Compound	Space group	System	Method	Remark	IP [eV]
KMgSbCl6(11-20) surface	P312, #149	13.4 Å film	HISS	-	7.71
Cs2SnCl2I2	I4/mmm	(100) surface, 5.5 Å film	DFT (PBEsol)	-	5.07
HfZrTi2S8	-	tin on the titanium site in a sheet, 1 in 6	HSE06 hybrid DFT	-	6.85
GaAlNP	Pmc21	(110) surface, 9.1 Å film	DFT (PBEsol)	-	5.33
BeZn2Te3	-	(100) film, about 8 Å thick ({110} on the underlying cubic axes), with O for the outermost Te	HISS	-	6.92
In4AlP2Sb3	C2	(100) surface, 14.6 Å film	PBEsol+D3	-	4.16
RbInPo(110) surface	Cmcm, #63	8.9 Å film	r2SCAN meta-GGA	-	4.18
Pt3TeS4Se	R3, #146	ultrathin sheet, 1 layer	r²SCAN+D3(BJ)	doubtful	5.68
Ag2SnTe3(100) surface	Cmc2_1, #36	20.2 Å film	HISS	-	5.49
Cd4HgS4Se	Cm	(010) surface, 4.2 Å film	SOGGA	-	5.76
Pb3Sn2S2Se3(11-20) surface	R3m, #160	8.4 Å film	DFT (PBEsol)	doubtful: the cells may differ in a second way, such as a distortion that only some of them made, so their differences needn't come from the stated change	4.47
TiSn3S2Se6	-	Te substituting for S (next to 2 Sn and 1 Ti) in a sheet, 25% Te	HSE06 hybrid DFT	doubtful	6.26
Cs2NaVO4(010) surface	P2_1/m, #11	9.2 Å film	r2SCAN meta-GGA	-	5.34
SnBr2	P-3m1, #164	ultrathin sheet, 4 layers	rev-vdW-DF2	-	6.51
In4AlN2As3	R3m	(11-20) surface, 7.8 Å film	DFT (PBEsol)	-	5.03
RbBiF6(11-20) surface	R-3, #148	7.8 Å film	r2SCAN meta-GGA	-	10.26
Mg3BN3(110) surface	P4/mmm, #123	4.4 Å film	BLYP	-	3.94
ZrTiSnS6	R3, #146	ultrathin sheet, 1 layer	TASK	-	7.00
Cd2OS(110) surface	Cmc2_1, #36	3.5 Å film	r²SCAN+SOC	-	6.02
In3Al2P4As	C2	(100) surface, 9.1 Å film	DFT (PBEsol)	-	4.65
Cu2O3(010) surface	Fdd2, #43	8.9 Å film	r2SCAN meta-GGA	-	6.92
Pb2SeTe	Pmn21	(100) surface, 9.1 Å film	WC	-	4.60
Ag2GeS2Te(010) surface	Imm2, #44	5.9 Å film	PBEsol+D3(BJ)	-	5.05
2H-BaNiO3(11-20) surface	-	5.6 Å film	r2SCAN meta-GGA	-	4.71